Sc4InN5 in C2/m, O replacing N (next to 6 Sc), 1-in-15 replacement by DFT (r2SCAN) → calculated widest DOS gap near the Fermi level E_F 1.270 eV, calculated electronic gap between occupied and empty levels 0.000 eV
In2Ga2PAs3 in R3m, (11-20) surface, 6.1 Å film by DFT (r2SCAN) (remark: doubtful: it includes the strain energy of another functional's geometry) → surface formation energy 0.63 J/m^2
half-Heusler ZrCoSb in F-43m by MACE-MPA-0 (machine-learned potential) → volume 18.8 Å3/atom
InBiPCl in R3m, sheet, 2-layer by DFT (LDA) (remark: doubtful) → work function Φ 5.71 eV
WSSe in Pm by r²SCAN+D3(BJ)-ATM → volume 19.5 Å3/atom
HfPt3S3Se5 in Pm, sheet, 1-layer by r²SCAN+D3(BJ) (remark: doubtful) → valence band maximum below the vacuum level 5.62 eV
Na4PBr in R-3m, S replacing Br, 1-in-4 replacement by DFT (r2SCAN) (remark: doubtful: it includes the strain energy of another functional's geometry) → substitutional energy 0.42 eV
La2YScO6 in Cm, (010)-oriented surface, thickness t = 7.5 Å by hybrid DFT (HSE06) → calculated band-gap energy 4.07 eV
SnGeO4 in P21/c, (010)-oriented surface, thickness t = 9.4 Å by HSE06@PBE → calculated band-gap energy 3.05 eV
AgGaAsBr in Cc, (010)-oriented surface, thickness t = 4.2 Å by WC → electron affinity (EA) 3.38 eV
SnSSe in P2/m, sheet, 2-layer by PBE0 → electron affinity (EA) 4.83 eV
Mg14SiGeN12 in I222 by DFT (PBE) → density 3.058 g/cm³, mean nearest-neighbour distance 2.005 Å, a-axis lattice constant 5.506 Å, b-axis length 10.37 Å, c lattice constant 11.59 Å, average distance between Si and its 4 nearest neighbours 1.770 Å
Al3InGa4As8 in R3m by DFT (PBEsol) → density 4.757 g/cm³, mean nearest-neighbour distance 2.465 Å, a-axis lattice constant 8.091 Å, c lattice constant 19.84 Å, average distance between In and its 4 nearest neighbours 2.578 Å, average distance between Al and its 4 nearest neighbours 2.462 Å
Au5Ag in C2/m, (110)-oriented surface, thickness t = 10.9 Å by DFT (PBE) → average DOS within approximately ±0.2 eV of the Fermi level 0.303 states/eV per atom
gallium(II) sulfide, As replacing S in a sheet, with 5.56% arsenic and +1.2% equibiaxial strain in the sheet plane by AM05 → valence band maximum below the vacuum level 5.59 eV
FeNi3I4Br4, sheet by DFT (LDA) → net magnetization 0.79 μ_B/atom
LaIn3, (111) film, about 8 Å thick by DFT (PBEsol) → average DOS within approximately ±0.2 eV of the Fermi level 0.884 states/eV per atom
indium, (110) film, thickness ≈ 13 Å by DFT (PBEsol) → a-axis lattice constant 3.721 Å, b-axis length 5.262 Å, mean nearest-neighbour distance 3.181 Å, thickness between the outermost atoms 10.34 Å
SiGe5C6 in P31m, (10-10)-oriented surface, thickness t = 14.3 Å by DFT (LDA) → valence band maximum below the vacuum level 4.69 eV
MoSi2-type Ti2Zn in I4/mmm, (110) surface, 10.6 Å film by RPBE (remark: doubtful: it includes the strain energy of another functional's geometry) → surface formation energy 1.99 J/m^2
Al6PAs3Sb2 in Cm, neutral vacant As site (site 3 of 3), 36-atom simulation cell by mBJ → maximum local spin moment 0.045 μB
SrHfCO in R3m, (11-20) surface, 6.9 Å film by HSE06@PBE → valence band maximum below the vacuum level 3.27 eV
NbMoSe2Te2 in P3m1, Fe replacing Mo, 1-in-4 replacement by PET-OMat-S (machine-learned potential) (remark: doubtful: it includes the strain energy of another functional's geometry) → substitutional energy 1.66 eV
Zn3S2Se in P3m1, (11-20)-oriented surface, thickness t = 7.7 Å by DFT (PBEsol) → valence band maximum below the vacuum level 5.92 eV
Sb4S3Te3 in Cm, sheet, 2-layer by PBE+D3(BJ) (remark: doubtful) → valence band maximum below the vacuum level 5.79 eV
Na6ZnSn2 in C2/m, (010)-oriented surface, thickness t = 11.0 Å by DFT (r2SCAN) (remark: doubtful: the gap is so narrow that the bands may be crossed or inverted) → calculated min. direct gap 0.130 eV
ZrSeTe in P3m1, sheet, 1-layer by PBE+D3(BJ) → average DOS within approximately ±0.2 eV of the Fermi level 0.263 states/eV per atom
Mo2WS6 in Cm by PBE+D3(BJ) (remark: doubtful) → static dielectric constant ε_0 12.7
ZrTa3C4 in Pm-3m, neutral vacant C site (next to 6 Ta), supercell size: 32 atoms, reference: pure elements by DFT (PBEsol) → energy of formation 0.24 eV
Nb2SnWS4Se4 in Pmm2 by PBE+rVV10L (remark: doubtful: it includes the strain energy of another functional's geometry) → mixing energy relative to NbWS2Se2 and NbSnS2Se2 in the Pmm2 structure 62.54 meV/atom
Ga3P2As in I-4m2 by HSE06@PBE → calculated band-gap energy 2.05 eV
Bi2Sb2S3Te3 in Cm by DFT (PBEsol) → volume 28.7 Å3/atom